Computed values

| Compound | Symmetry | Theory | Remark | ΔE$_{mix}$ vs. Fmm2 TiTaMo$_3$ and Fmm2 ZrTaMo$_3$ [meV per atom] |
|---|---|---|---|---|
| Mo$_6$Ta$_2$TiZr | Amm2 | HSE06 | doubtful: it includes the strain energy of another functional's geometry | 4.345 |